First-principles data

ZrTiGa₂ (Pmmm) by r2SCAN meta-GGA → electrons per atom (filled shells, Zr 4d) 3.2, band centre from the Fermi level (filled shells, Zr 4d) -2.07 eV, electrons per atom (filled shells, Ti 3d) 2.9, band centre from the Fermi level (filled shells, Ti 3d) -1.68 eV, electrons per atom (filled shells, Ga 4s) 1.1, band centre from the Fermi level (filled shells, Ga 4s) -6.99 eV
orthorhombic BiSbSe₃ by r2SCAN+rVV10 → electrons per atom (filled shells, Se 4p) 4.5, band centre from the valence band top (filled shells, Se 4p) -2.25 eV
Sr₂Cu₂ThSe₅ (C2/m) by r2SCAN+rVV10 → electrons per atom (filled shells, Cu 3d) 9.7, band centre from the valence band top (filled shells, Cu 3d) -2.02 eV, electrons per atom (filled shells, Th 6d) 2.5, electrons per atom (filled shells, Th 5f) 0.6, band centre from the valence band top (filled shells, Th 5f) -1.83 eV, electrons per atom (filled shells, Se 4p) 4.9
BaTeO₄ (Pbcn) by r2SCAN meta-GGA → electrons per atom (filled shells, O 2p) 5.1, band centre from the valence band top (filled shells, O 2p) -2.13 eV